DFT results

At the r2SCAN+rVV10 level, Cs4La3CeTe8 (R-3m) shows a sizes of spin moments (with spin-orbit coupling, Ce) of 1.03 μB and a net spin moment (with spin-orbit coupling) of 0.99 μB per formula unit.
At the r2SCAN meta-GGA level, RuSbO4 (I41md) shows a distance to the next valence band of its spin of 0.35 eV.
According to r2SCAN meta-GGA, Ba2LaPt (P4/nmm) has a nearest neighbours (La–Pt) of 2.92 Å, a nearest neighbours (Ba–Pt) of 3.11 Å and a nearest neighbours (Ba–Ba) of 4.26 Å.
At the r2SCAN meta-GGA level, Pd8PtAl2 (C2/m) shows a reflectance (450 nm) of 57 %, a reflectance (550 nm) of 62 %, a reflectance (633 nm) of 65 % and a reflectance (650 nm) of 66 %.
At the r2SCAN+rVV10 level, CrGeS3 (R-3) shows an electron density of states mass of 8.1 m_e, an effective density of conduction states at 300 K of 5.8e+20 per cm³, a distance to the next conduction band of its spin of 0.08 eV, a hole mass of 7.5 m_e, a hole density of states mass of 19 m_e and an effective density of valence states at 300 K of 2.1e+21 per cm³.
At the r2SCAN+U level, LiAgMn2Cl6 (R3) shows a formation energy of -1.50 eV/atom.
At the r2SCAN meta-GGA level, MgRuNbO6 (P42nm) shows a bulk over shear modulus of 2.16, a longitudinal sound speed of 7.62 km/s, a transverse sound speed of 4.08 km/s, a mean sound speed of 4.56 km/s, a Debye temperature of 609 K and a minimum lattice thermal conductivity of 1.8 W/(m K).
At the r2SCAN meta-GGA level, La2ScAu2 (P4/mbm) shows a magnetisation of 0.014 T and a spin polarisation at Fermi level of -3 %.
At the r2SCAN meta-GGA level, Mn4Al11 (P-1) shows an elastic constant (C24) of -5.7 GPa, an elastic constant (C25) of 5.4 GPa, an elastic constant (C26) of -8.9 GPa, an elastic constant (C34) of 4.7 GPa, an elastic constant (C35) of -0.3 GPa and an elastic constant (C36) of 0.6 GPa.
At the r2SCAN meta-GGA level, Sc3Cu4Si4 (Immm) shows a nearest neighbours (Cu–Si) of 2.36 Å and a nearest neighbours (Sc–Si) of 2.81 Å.
According to r2SCAN meta-GGA, Ca2AuGa (P21/m) has an absorption of a small sphere in water (400 to 700 nm) of 42 μm²/μm³ and an absorption of a small sphere in water (700 to 1350 nm) of 5.0 μm²/μm³.
According to r2SCAN meta-GGA, LaPt3In3 (P63/m) has a states at Fermi level with spin-orbit coupling of 0.50 per eV per atom.
At the r2SCAN+rVV10 level, Na4YbSi2Te6 (C2) shows an electrons per atom (filled shells, Yb 5d) of 1.6, an electrons per atom (filled shells, Yb 4f) of 13.9, a band centre from the valence band top (filled shells, Yb 4f) of -0.02 eV, an electrons per atom (filled shells, Si 3p) of 2.5, an electrons per atom (filled shells, Te 5s) of 1.7 and a band centre from the valence band top (filled shells, Te 5s) of -12.00 eV.
At the r2SCAN meta-GGA level, Sr3In3Ga2 (Cmcm) shows an interband ε2 (3 eV) of 14 and an interband ε2 (5 eV) of 4.2.
According to r2SCAN meta-GGA, elemental manganese (Cmcm) has a unscreened plasma energy of free electrons of 4.44 eV, a least unscreened plasma energy over polarisations of 3.47 eV, a lowest plasmon of 14.54 eV, a sunlight absorbed by an opaque piece of 46 %, a daylight through a 10 nm film of 32 % and a width of hyperbolic range of 0.00 eV.
At the r2SCAN meta-GGA level, SrSnV2O8 (P-3m1) shows a mean Bader basin volume (Sr) of 17.7 Å³, a mean Bader basin volume (Sn) of 9.8 Å³, a mean Bader basin volume (V) of 7.6 Å³ and a mean Bader basin volume (O) of 17.1 Å³.
At the r2SCAN+rVV10 level, PdSb4 (P21/c) shows a nearest neighbours (Pd–Sb) of 2.71 Å.
At the r2SCAN meta-GGA level, Cu2MnTi3Se8 (R-3m) shows a field gradient Vzz (Cu) of 0.38 ×10²¹ V/m², a field gradient's asymmetry (Cu) of 0.00, a quadrupole coupling size (Cu) of 2.00 MHz, a highest NQR line (Cu) of 0.999 MHz, a field gradient Vzz (Mn) of -0.12 ×10²¹ V/m² and a field gradient's asymmetry (Mn) of 0.00.
According to r2SCAN+rVV10, La4ScTe5 (R-3m) has a mean Bader basin volume (La) of 24.7 Å³, a mean Bader basin volume (Sc) of 13.2 Å³ and a mean Bader basin volume (Te) of 41.4 Å³.
According to r2SCAN meta-GGA, TiVMo4 (C2/m) has a quadrupole coupling size (V) of 0.581 MHz and a highest NQR line (V) of 0.120 MHz.
At the r2SCAN meta-GGA level, LiCaBiF6 (P-31c) shows a quadrupole coupling size (Ca) of 1.89 MHz, a highest NQR line (Ca) of 0.405 MHz, a field gradient Vzz (Bi) of -2.82 ×10²¹ V/m², a field gradient's asymmetry (Bi) of 0.00, a quadrupole coupling size (Bi) of 28.8 MHz and a highest NQR line (Bi) of 4.79 MHz.
According to r2SCAN+U+rVV10 shifted to the HSE06 gap, V6O5F19 (P1) has an onset of direct absorption at 1 per μm of 4.03 eV, a computed onset above band gap of 0.46 eV, an onset of direct absorption at 10 per μm of 4.10 eV, a direct absorption at 589 nm of 0.00 per μm and an efficiency of an ideal solar cell 0.5 μm thick by direct absorption of 0.1 %.
According to r2SCAN+rVV10, C14H10N2O (P21) has a distance to the next valence band of 0.00 eV.
At the r2SCAN+rVV10 level, La3Sb2P (Fddd) shows a field gradient Vzz (P) of 0.27 ×10²¹ V/m² and a field gradient's asymmetry (P) of 0.81.